First-principles data

At the r2SCAN level, V$_7$NbB$_8$ (C2) (+3% biaxial strain in the (001) plane, other dimensions held) shows a mean distance to the nearest neighbour of 2.044 Å, a shortest distance from Nb to its first shell of neighbours of 2.297 Å and a longest distance from Nb to its first shell of neighbours of 2.465 Å.